Computed values

With DFT (r2SCAN), we obtain for RbNaSb2O4 (C2) an electron mass parallel to the b-axis of 0.65 m₀, a m_e* (3° from [001]) of 0.68 m₀ and a m_e* at 3° from the (100) plane normal of 0.97 m₀.

With DFT (r2SCAN), we obtain for CaPd2SnSb (P4/nmm) an unscreened free-electron (Drude) plasma energy of 5.24 eV, a minimum unscreened ħω_p over polarizations of 5.12 eV, a lowest plasmon excitation energy of 13.23 eV, a plasmonic figure of merit −ε′/ε″ at 633 nm of 1.1, a solar-weighted absorptance of an optically thick sample of 37 % and a light transmittance τ_v of a 10 nm layer of 51 %.

With r2SCAN+U, we obtain for LaNi2O4 (C2/c) a pressure coefficient of the band gap dE_g/dP of -1.0 meV/GPa, a calculated dE_g/d ln V of 0.15 eV, a calculated rate of change of the minimum vertical gap with the natural logarithm of volume of 0.17 eV, a d ln μ/d ln V of the magnetic moment μ of 0.16 and an inverse volume compressibility of 141 GPa.

With r2SCAN+rVV10, we obtain for CsCuO (Cmcm) a m_e*[001] of 0.35 m₀, an electron mass parallel to the b-axis of 0.62 m₀ and an effective electron mass in the a direction of 3.9 m₀.